r²SCAN predicts that Bi2 O1 S2 [P4/nmm] (temperature: 300, carriers: electrons, doping: 19) has a fraction of electron scattering due to polar phonons in the pure crystal at 300 K of 94 %, an inverse electron lifetime due to polar phonons in the impurity-free crystal at 300 K of 57.0 per ps, a deformation potential constant E_1 for electrons of 5.1 eV and an optical dielectric constant (AMSET input) of 13.5.
AMSET without the carriers' screening of phonons (r2SCAN's bands fitted to HSE06's, with spin-orbit coupling) gives ordered Hg0.2Cd0.8Te [R3m] a fraction of electron scattering due to polar phonons in the pure crystal at 300 K of 97 %, a best-to-worst-axis S²σ ratio at 300 K from AMSET, at the electron concentration that maximizes the best-axis S²σ of 1.4, an n-type PF_max at 300 K (AMSET, best axis) of 3.5 μW/(cm K²), an electron conductivity σ_n at 300 K (10¹⁹ electrons/cm³, AMSET) of 614 S/cm and an AMSET-calculated mobility at 300 K for an electron concentration of 10¹⁹ cm⁻³ of 383 cm²/(V s).
AMSET without the carriers' screening of phonons (r2SCAN's bands fitted to HSE06's, with spin-orbit coupling) gives magnesium zinc sulfide (MgZn2S3) [Cmc2_1] a fraction of electron scattering due to polar phonons in the pure crystal at 300 K of 90 %, a best-to-worst-axis S²σ ratio at 300 K from AMSET, at the electron concentration that maximizes the best-axis S²σ of 1.1, an n-type PF_max at 300 K (AMSET, best axis) of 2.2 μW/(cm K²), an electron conductivity σ_n at 300 K (10¹⁹ electrons/cm³, AMSET) of 144 S/cm and an AMSET-calculated mobility at 300 K for an electron concentration of 10¹⁹ cm⁻³ of 90 cm²/(V s).
AMSET without the carriers' screening of phonons (r2SCAN's bands fitted to HSE06's, with spin-orbit coupling) predicts that ordered GeSe0.75S0.25 [P-1] has a fraction of electron scattering due to polar phonons in the pure crystal at 300 K of 85 %, a best-to-worst-axis S²σ ratio at 300 K from AMSET, at the electron concentration that maximizes the best-axis S²σ of 2.5, an n-type PF_max at 300 K (AMSET, best axis) of 59.0 μW/(cm K²), an electron conductivity σ_n at 300 K (10¹⁹ electrons/cm³, AMSET) of 214 S/cm and an AMSET-calculated mobility at 300 K for an electron concentration of 10¹⁹ cm⁻³ of 134 cm²/(V s).
AMSET without the carriers' screening of phonons (r2SCAN's bands fitted to HSE06's, with spin-orbit coupling) predicts that yttrium scandium nitride (Y2ScN3) [P-3m1] has a fraction of electron scattering due to polar phonons in the pure crystal at 300 K of 96 %, a best-to-worst-axis S²σ ratio at 300 K from AMSET, at the electron concentration that maximizes the best-axis S²σ of 1.0, an n-type PF_max at 300 K (AMSET, best axis) of 21.5 μW/(cm K²), an electron conductivity σ_n at 300 K (10¹⁹ electrons/cm³, AMSET) of 588 S/cm and an AMSET-calculated mobility at 300 K for an electron concentration of 10¹⁹ cm⁻³ of 367 cm²/(V s).
AMSET without the carriers' screening of phonons (r2SCAN's bands fitted to HSE06's, with spin-orbit coupling) predicts that Bi1 Sb3 Te6 [R3m] has a fraction of electron scattering due to polar phonons in the pure crystal at 300 K of 90 %, a best-to-worst-axis S²σ ratio at 300 K from AMSET, at the electron concentration that maximizes the best-axis S²σ of 12.3, an n-type PF_max at 300 K (AMSET, best axis) of 11.4 μW/(cm K²), an electron conductivity σ_n at 300 K (10¹⁹ electrons/cm³, AMSET) of 378 S/cm and an AMSET-calculated mobility at 300 K for an electron concentration of 10¹⁹ cm⁻³ of 235 cm²/(V s).
AMSET without the carriers' screening of phonons (r2SCAN's bands fitted to HSE06's, with spin-orbit coupling) predicts that arsenopyrite-type RuSbTe [P21/c] has a fraction of electron scattering due to polar phonons in the pure crystal at 300 K of 73 %, a best-to-worst-axis S²σ ratio at 300 K from AMSET, at the electron concentration that maximizes the best-axis S²σ of 1.9, an n-type PF_max at 300 K (AMSET, best axis) of 29.3 μW/(cm K²), an electron conductivity σ_n at 300 K (10¹⁹ electrons/cm³, AMSET) of 18 S/cm and an AMSET-calculated mobility at 300 K for an electron concentration of 10¹⁹ cm⁻³ of 11 cm²/(V s).
AMSET without the carriers' screening of phonons (r2SCAN's bands fitted to HSE06's, with spin-orbit coupling) gives niobium selenide (Nb2Se9) [P-1] a fraction of electron scattering due to polar phonons in the pure crystal at 300 K of 90 %, a best-to-worst-axis S²σ ratio at 300 K from AMSET, at the electron concentration that maximizes the best-axis S²σ of 18.9, an n-type PF_max at 300 K (AMSET, best axis) of 21.8 μW/(cm K²), an electron conductivity σ_n at 300 K (10¹⁹ electrons/cm³, AMSET) of 15 S/cm and an AMSET-calculated mobility at 300 K for an electron concentration of 10¹⁹ cm⁻³ of 10 cm²/(V s).
AMSET without the carriers' screening of phonons (r2SCAN's bands fitted to HSE06's, with spin-orbit coupling) predicts that zinc indium gallium telluride (ZnInGaTe4) [I-4] has a fraction of electron scattering due to polar phonons in the pure crystal at 300 K of 94 %, a best-to-worst-axis S²σ ratio at 300 K from AMSET, at the electron concentration that maximizes the best-axis S²σ of 1.9, an n-type PF_max at 300 K (AMSET, best axis) of 18.8 μW/(cm K²), an electron conductivity σ_n at 300 K (10¹⁹ electrons/cm³, AMSET) of 174 S/cm and an AMSET-calculated mobility at 300 K for an electron concentration of 10¹⁹ cm⁻³ of 109 cm²/(V s).
AMSET without the carriers' screening of phonons (r2SCAN's bands fitted to HSE06's, with spin-orbit coupling) predicts that copper magnesium tin telluride (Cu2MgSnTe4) [I-42m] has a fraction of electron scattering due to polar phonons in the pure crystal at 300 K of 89 %, a best-to-worst-axis S²σ ratio at 300 K from AMSET, at the electron concentration that maximizes the best-axis S²σ of 1.4, an n-type PF_max at 300 K (AMSET, best axis) of 19.8 μW/(cm K²), an electron conductivity σ_n at 300 K (10¹⁹ electrons/cm³, AMSET) of 444 S/cm and an AMSET-calculated mobility at 300 K for an electron concentration of 10¹⁹ cm⁻³ of 277 cm²/(V s).
AMSET without the carriers' screening of phonons (r2SCAN's bands fitted to HSE06's, with spin-orbit coupling) predicts that chalcopyrite ZnGeP2 [I-42d] has a fraction of electron scattering due to polar phonons in the pure crystal at 300 K of 94 %, a best-to-worst-axis S²σ ratio at 300 K from AMSET, at the electron concentration that maximizes the best-axis S²σ of 1.6, an n-type PF_max at 300 K (AMSET, best axis) of 41.7 μW/(cm K²), an electron conductivity σ_n at 300 K (10¹⁹ electrons/cm³, AMSET) of 331 S/cm and an AMSET-calculated mobility at 300 K for an electron concentration of 10¹⁹ cm⁻³ of 206 cm²/(V s).
AMSET without the carriers' screening of phonons (r2SCAN's bands fitted to HSE06's, with spin-orbit coupling) gives Ag1 As1 Ga2 Se2 [I-4m2] a fraction of electron scattering due to polar phonons in the pure crystal at 300 K of 97 %, a best-to-worst-axis S²σ ratio at 300 K from AMSET, at the electron concentration that maximizes the best-axis S²σ of 1.4, an n-type PF_max at 300 K (AMSET, best axis) of 5.6 μW/(cm K²), an electron conductivity σ_n at 300 K (10¹⁹ electrons/cm³, AMSET) of 766 S/cm and an AMSET-calculated mobility at 300 K for an electron concentration of 10¹⁹ cm⁻³ of 478 cm²/(V s).
AMSET without the carriers' screening of phonons (r2SCAN's bands fitted to HSE06's, with spin-orbit coupling) gives barium cerium telluride (Ba3CeTe7) [Imm2] a fraction of electron scattering due to polar phonons in the pure crystal at 300 K of 78 %, a best-to-worst-axis S²σ ratio at 300 K from AMSET, at the electron concentration that maximizes the best-axis S²σ of 338.4, an n-type PF_max at 300 K (AMSET, best axis) of 29.7 μW/(cm K²), an electron conductivity σ_n at 300 K (10¹⁹ electrons/cm³, AMSET) of 119 S/cm and an AMSET-calculated mobility at 300 K for an electron concentration of 10¹⁹ cm⁻³ of 74 cm²/(V s).
AMSET without the carriers' screening of phonons (r2SCAN's bands fitted to HSE06's, with spin-orbit coupling) predicts that Bi3InSe6 [R3m] has a fraction of electron scattering due to polar phonons in the pure crystal at 300 K of 92 %, a best-to-worst-axis S²σ ratio at 300 K from AMSET, at the electron concentration that maximizes the best-axis S²σ of 787.8, an n-type PF_max at 300 K (AMSET, best axis) of 4.6 μW/(cm K²), an electron conductivity σ_n at 300 K (10¹⁹ electrons/cm³, AMSET) of 203 S/cm and an AMSET-calculated mobility at 300 K for an electron concentration of 10¹⁹ cm⁻³ of 127 cm²/(V s).
r²SCAN gives Ga2 Ge1 Te1 [I-42d] (temperature: 300, carriers: electrons, doping: 19) a fraction of electron scattering due to polar phonons in the pure crystal at 300 K of 90 %, an inverse electron lifetime due to polar phonons in the impurity-free crystal at 300 K of 4.2 per ps, an electron conductivity σ_n at 300 K (10¹⁹ electrons/cm³, AMSET) of 1604 S/cm, a deformation potential constant E_1 for electrons of 7.8 eV and an optical dielectric constant (AMSET input) of 13.6.
AMSET without the carriers' screening of phonons (r2SCAN's bands fitted to HSE06's, with spin-orbit coupling) predicts that Cu2ZnGeTeS3 [Cm] has a fraction of electron scattering due to polar phonons in the pure crystal at 300 K of 94 %, a best-to-worst-axis S²σ ratio at 300 K from AMSET, at the electron concentration that maximizes the best-axis S²σ of 1.4, an n-type PF_max at 300 K (AMSET, best axis) of 9.0 μW/(cm K²), an electron conductivity σ_n at 300 K (10¹⁹ electrons/cm³, AMSET) of 385 S/cm and an AMSET-calculated mobility at 300 K for an electron concentration of 10¹⁹ cm⁻³ of 241 cm²/(V s).